Computed values

According to GGA-PBE, a (110) slab of RuTi (about 9 Å thick, with Al for the outermost Ti) has an average nearest-neighbour interatomic distance of 2.573 Å, a separation of the outermost nuclei along the surface normal of 6.311 Å and a distance from a substituted site to the nearest host atom in the film of 2.624 Å.

At the GGA-PBEsol level, a (11-20) slab of Cd2PCl (about 9 Å thick (on the ordered crystal's own axes), with Bi for the outermost P) shows an average nearest-neighbour interatomic distance of 2.549 Å, a separation of the outermost nuclei along the surface normal of 8.241 Å and a distance from a substituted site to the nearest host atom in the film of 2.735 Å.

According to GGA-PBEsol, the (0 1 0) SnGe2SeTe2 surface (space group No. 8) (4.2 Å film) has an average nearest-neighbour interatomic distance of 2.693 Å, a height difference between the highest and lowest nuclei in the film of 2.289 Å and a shortest interatomic distance of 2.551 Å.

According to GGA-PBE, a (10-10) film of NbN (about 8 Å thick, with Hf for the outermost Nb) has an average nearest-neighbour interatomic distance of 2.168 Å, a separation of the outermost nuclei along the surface normal of 6.595 Å and a distance from a substituted site to the nearest host atom in the film of 2.155 Å.

At the GGA-PBEsol level, the (11-20) HfSiC2 surface (space group No. 156) (8.2 Å film) shows an average nearest-neighbour interatomic distance of 1.944 Å, a height difference between the highest and lowest nuclei in the film of 6.708 Å and a shortest interatomic distance of 1.758 Å.

According to GGA-PBE, a (110) slab of indium antimonide (about 9 Å thick, with As for the outermost Sb) has an average nearest-neighbour interatomic distance of 2.740 Å, a separation of the outermost nuclei along the surface normal of 7.108 Å and a distance from a substituted site to the nearest host atom in the film of 2.684 Å.

According to GGA-PBE, the (1 0 0) lithium nickel oxide surface (space group No. 12) (4.8 Å film) has an average nearest-neighbour interatomic distance of 1.846 Å, a height difference between the highest and lowest nuclei in the film of 4.333 Å and a shortest interatomic distance of 1.816 Å.

At the GGA-PBEsol level, the (0 1 0) Pt2Mo-type VNi2 surface (8.8 Å film) shows an average nearest-neighbour interatomic distance of 2.459 Å, a height difference between the highest and lowest nuclei in the film of 7.032 Å and a shortest interatomic distance of 2.428 Å.

At the GGA-PBEsol level, the (010) surface of GeSi2N4 (space group P21/m) (5.9 Å film) shows an average nearest-neighbour interatomic distance of 1.692 Å, a height difference between the highest and lowest nuclei in the film of 4.953 Å and a shortest interatomic distance of 1.614 Å.

At the GGA-PBEsol level, the (10-10) surface of wurtzite InAs (space group P63mc) (7.4 Å film) shows an average nearest-neighbour interatomic distance of 2.595 Å, a height difference between the highest and lowest nuclei in the film of 5.597 Å and a shortest interatomic distance of 2.559 Å.

According to GGA-PBE, the (0001) surface of β-Ge3N4 (space group P63/m) (4.7 Å film) has an average nearest-neighbour interatomic distance of 1.815 Å, a height difference between the highest and lowest nuclei in the film of 3.849 Å and a shortest interatomic distance of 1.762 Å.

At the GGA-PBE level, the (10-10) CsInI2 surface (space group No. 164) (13.4 Å film) shows an average nearest-neighbour interatomic distance of 3.494 Å, a height difference between the highest and lowest nuclei in the film of 11.08 Å and a shortest interatomic distance of 3.294 Å.

At the LDA level, a (11-20) slab of gallium antimonide (about 8 Å thick, with As for the outermost Sb) shows an average nearest-neighbour interatomic distance of 2.460 Å, a separation of the outermost nuclei along the surface normal of 6.309 Å and a distance from a substituted site to the nearest host atom in the film of 2.394 Å.

At the GGA-PBEsol level, the (11-20) NiCu surface (space group No. 187) (7.4 Å film) shows an average nearest-neighbour interatomic distance of 2.384 Å, a height difference between the highest and lowest nuclei in the film of 6.128 Å and a shortest interatomic distance of 2.327 Å.

At the GGA-PBEsol level, the (11-20) ordered Mg0.75Hg0.25S0.25Te0.75 surface (space group No. 156) (6.7 Å film) shows an average nearest-neighbour interatomic distance of 2.617 Å, a height difference between the highest and lowest nuclei in the film of 5.107 Å and a shortest interatomic distance of 2.360 Å.

At the GGA-PBE level, the (10-10) AuCuSn2 surface (space group No. 164) (3.7 Å film) shows an average nearest-neighbour interatomic distance of 2.662 Å, a height difference between the highest and lowest nuclei in the film of 1.913 Å and a shortest interatomic distance of 2.661 Å.